When Be2LiGaSe4 (I-42m, no. 121) is calculated with PBEsol, the static εr is 9.
When CaPbSO6 (P312, no. 149) is calculated with PBEsol, the static εr is 16.